Computed values

| Crystal | System | Method | Remark | Dissociation energy at 0 K [eV] |
|---|---|---|---|---|
| the gas-phase dissociation CoCp(C2Me2)⁺ → CoCp⁺ + MeC≡CMe | C2Me2: 2-butyne | ωB97M-V//ωB97X-D3(BJ) | not checked against measurements | 2.12 |
| gas-phase dissociation ScCp2(SiH3)⁻ → ScCp(SiH3)⁻ + Cp | - | ωB97M-V//ωB97X-D3(BJ) | not checked against measurements; a ground state's spin is unsure | 4.58 |
| gas-phase dissociation Cr(CO)5(CNMe)⁻ (in loosely held pieces) → Cr(CO)5⁻ + CNMe | CNMe: methyl isocyanide | ωB97M-V//ωB97X-D3(BJ) | not checked against measurements | 0.35 |
| the gas-phase dissociation Y(NH2)(NMe2)2⁻ → Y(NH2)(NMe2)⁻ + NMe2 | - | ωB97M-V//ωB97X-D3(BJ) | not checked against measurements | 3.10 |
| gas-phase dissociation MgPhCl⁻ → MgPh + Cl⁻ | - | ωB97M-V//ωB97X-D3(BJ) | not checked against measurements | 2.00 |
| gas-phase dissociation MoCl3(NCMe)⁻ (rearranged) → MoCl2(NCMe)⁻ + Cl | NCMe: acetonitrile | ωB97M-V//ωB97X-D3(BJ) | not checked against measurements; the ion may have a lower form; a ground state's spin is unsure | 3.82 |
| gas-phase dissociation Zr(OMe)4(NCMe)⁻ (rearranged) → Zr(OMe)3(NCMe)⁻ + OCH3 | NCMe: acetonitrile | ωB97M-V//ωB97X-D3(BJ) | not checked against measurements; the ion may have a lower form | 2.85 |
| gas-phase dissociation BH2(NMe2)⁺ → BH2 + NMe2⁺ (rearranged) | - | ωB97M-V//ωB97X-D3(BJ) | not checked against measurements | 2.29 |
| gas-phase dissociation Si(OMe)3(acac)⁺ → Si(OMe)3 + acac⁺ (rearranged) | acac: acetylacetonato | ωB97M-V//ωB97X-D3(BJ) | not checked against measurements | 4.72 |
| gas-phase dissociation Cu(acac)(py)⁺ → Cu(py) + acac⁺ (rearranged) | acac: acetylacetonato, py: pyridine | ωB97M-V//ωB97X-D3(BJ) | not checked against measurements; the double hybrid and the other functionals disagree | 6.10 |
| gas-phase dissociation WO2(NEt2)2⁻ → WO(NEt2)2⁻ + O | - | ωB97M-V//ωB97X-D3(BJ) | not checked against measurements | 7.36 |
| gas-phase dissociation CoCp(NCMe)⁻ → CoCp⁻ + MeCN | NCMe: acetonitrile | ωB97M-V//ωB97X-D3(BJ) | not checked against measurements; the ion may have a lower form; a structure keeps a stray imaginary mode | 1.53 |